Computed values

DFT-LDA predicts that VPd5 (No. 65) (under biaxial strain of -2.4% in the (100) plane) has a net magnetic moment μ of 0.1 μB/atom.
DFT (PBEsol) gives ZrMnZn3Hg (No. 160) (+1.6% [0001] uniaxial strain) a net magnetic moment μ of 0.2 μB/atom.